Simulation summary

When monoclinic KDyW$_2$O$_8$ is calculated with r²SCAN, the energy offset between the first and second valence bands is 0.01 eV.